{"formula": "Cs₄F₂ICl", "sg": "P4/m, no. 83", "xc": "DFT-LDA", "calculated VBM–CBM gap [eV]": 3.03}
{"formula": "Pb₂PNbO₆", "sg": "Pmm2, no. 25", "case": "at the lattice parameters of Pb₂AsNbO₆", "xc": "B3LYP", "calculated VBM–CBM gap [eV]": 1.32}